Calculated properties

A neutral Ti-on-Si antisite defect (TiSi) (site 1 of 2) in triclinic Ti<sub>2</sub>Nb<sub>8</sub>Ge<sub>3</sub>Si<sub>3</sub> in P1 (relative to the pure elements, supercell of 32 atoms) was studied in PET-OMat-S (machine-learned potential), where its ΔE<sub>f</sub> equals 2.6 eV.
A neutral vacant Cu site (VCu) (site 1 of 3) in monoclinic CaCu<sub>12</sub> in C2/m (Ca-rich limit, 26-atom supercell) was studied in PET-OMat-S (machine-learned potential), where its ΔE<sub>f</sub> equals 1.0 eV.
Within LDA, a neutral vacant W site (VW) (site 3 of 3) in monoclinic ordered W<sub>0.75</sub>Mo<sub>0.25</sub> in C2/m (Mo-rich limit, 32-atom supercell) (remark: doubtful: it includes the strain energy of another functional's geometry) is found to have a ΔE<sub>f</sub> of 3.6 eV.
Within r²SCAN, a neutral Mn-on-Co antisite in MnCo3Se4 in P-43m (32-atom cell, from the pure elements) is found to have a ΔE<sub>f</sub> of -1.1 eV.
A neutral Cu-on-Rh antisite defect (CuRh) in orthorhombic RhCu<sub>2</sub>Al<sub>4</sub> in Cmmm (relative to the pure elements, supercell of 42 atoms) was studied in r2SCAN+D3(BJ)-ATM, where its ΔE<sub>f</sub> equals 2.2 eV.
A neutral vacant Mg site (VMg) (site 2 of 3) in tetragonal SrMg<sub>6</sub>Al<sub>2</sub> in P4/mmm (relative to the pure elements, supercell of 72 atoms) was studied in optB88-vdW (remark: doubtful: it includes the strain energy of another functional's geometry), where its ΔE<sub>f</sub> equals 0.7 eV.
Within r²SCAN, a neutral vacant As site (VAs) (site 2 of 4) in monoclinic Ga<sub>6</sub>NAs<sub>4</sub>Sb in Cm (relative to the pure elements, supercell of 36 atoms) is found to have a ΔE<sub>f</sub> of 1.8 eV.
A neutral vacant Sr site (Va<sub>Sr</sub>) (site 2 of 2) in orthorhombic Sr<sub>4</sub>MoVO<sub>8</sub> in Cmmm (relative to the pure elements, supercell of 28 atoms) was studied in r2SCAN+D3(BJ)-ATM, where its ΔE<sub>f</sub> equals 4.4 eV.
Within SevenNet-l3i5 (machine-learned potential), a neutral native F interstitial (F<sub>i</sub>) in monoclinic CaZn<sub>3</sub>F<sub>8</sub> in Cm (relative to the pure elements, supercell of 36 atoms) is found to have a ΔE<sub>f</sub> of -0.4 eV.
Within HSE06, a neutral vacant Pd site (VPd) (next to 12 Pd) in cubic FePd<sub>7</sub> in Fm-3m (Fe-rich limit, 32-atom supercell) (remark: doubtful: it includes the strain energy of another functional's geometry) is found to have a ΔE<sub>f</sub> of 1.2 eV.
Within PBEsol, a neutral vacant Sb site (VSb) (5-fold site) in tetragonal Sr<sub>2</sub>YRh<sub>4</sub>Sb<sub>3</sub> in P-4m2 (relative to the pure elements, supercell of 30 atoms) is found to have a ΔE<sub>f</sub> of 3.8 eV.
Within r2SCAN+D4+SOC, a neutral La-on-Zn antisite defect (LaZn) (site 1 of 3) in tetragonal La<sub>2</sub>Ag<sub>3</sub>Zn<sub>4</sub>In in P-4m2 (relative to the pure elements, supercell of 30 atoms) (remark: doubtful: it includes the strain energy of another functional's geometry) is found to have a ΔE<sub>f</sub> of 0.9 eV.
A neutral vacant Hf site (VHf) in tetragonal Hf<sub>4</sub>NiSi in I422 (relative to the pure elements, supercell of 24 atoms) was studied in r²SCAN, where its ΔE<sub>f</sub> equals 3.3 eV.
A neutral La-on-Ba antisite defect (LaBa) in tetragonal BaCa<sub>2</sub>LaNi in P4/mmm (relative to the pure elements, supercell of 30 atoms) was studied in LDA (remark: doubtful: it includes the strain energy of another functional's geometry), where its ΔE<sub>f</sub> equals 0.8 eV.
Within r²SCAN, a neutral vacant Bi site (VBi) in rhombohedral BiSb<sub>2</sub>Te<sub>4</sub> in R-3m (relative to the pure elements, supercell of 28 atoms) (remark: doubtful: it includes the strain energy of another functional's geometry) is found to have a ΔE<sub>f</sub> of -0.9 eV.
A neutral vacant Ti site (VTi) (site 2 of 4) in trigonal HfTi<sub>4</sub>Se<sub>5</sub>Te<sub>5</sub> in P3m1 (relative to the pure elements, supercell of 45 atoms) was studied in r2SCAN+D3(BJ), where its ΔE<sub>f</sub> equals 6.7 eV.